Computed values

1. Zn3SSe2 (space group P3m1), neutral Zn vacancy (site 4 of 6), 36-atom cell: r²SCAN+D4 (remark: doubtful) total magnetization of the cell 0.267 Bohr magnetons, largest atomic spin magnetic moment 0.042 Bohr magnetons